## non-crystalline Si₃N₄ with 4.3 surface NH₂ and 4.3 surface NH per square nanometer, MoO2Cl2 adsorbed on a full inhibitor layer of benzenethiol (bound by PhSH + NH2* → C6H5S* + NH3; 3.4 per nm²), 1.16 nm² supercell, gas pressure 10 Pa
transition-state theory on r2SCAN+rVV10 results
remark: not checked against measurements; one patch of a glass that a learned potential made; the slab has a lower form; with estimated vibrations
log10 of the equilibrium fractional coverage by the intact molecule, ignoring reactions (400 °C): -8.9

## amorphous Al2O3 with 7.2 OH per nm², tricarbonyl(2,3-dimethylbutadiene)ruthenium adsorbed, 1.11 nm² cell, gas at 10 Pa
transition-state theory on ωB97M-V//r2SCAN+rVV10 results
remark: not checked against measurements; one patch of a glass that a learned potential made; the slab has a lower form
log10 of the equilibrium fractional coverage by the intact molecule, ignoring reactions (250 °C): -5.4

## amorphous SiO2 with 4.1 OH per nm², tetrakis(dimethylamido)hafnium adsorbed on a full inhibitor layer of 1,3-dimethylimidazol-2-ylidene (bound by IMe + H* → C5H9N2*; 0.7 per nm²), 1.45 nm² cell, gas at 10 Pa
transition-state theory on optB88-vdW//r2SCAN+rVV10 results
remark: not checked against measurements; one patch of a glass that a learned potential made; the slab has a lower form; with estimated vibrations
log10 of the equilibrium fractional coverage by the intact molecule, ignoring reactions (250 °C): -5.1

## clean W(110) surface, (diisopropylamino)silane adsorbed on a full inhibitor layer of butanethiol (bound by BuSH → C4H9* + S* + ½ H2; 2.7 per nm²), 1.48 nm² supercell, gas pressure 10 Pa
transition-state theory on optB88-vdW//r2SCAN+rVV10 results
remark: not checked against measurements; the inhibitors move aside, over an unknown barrier; with estimated vibrations
log10 of the equilibrium fractional coverage by the intact molecule, ignoring reactions (250 °C): -0.6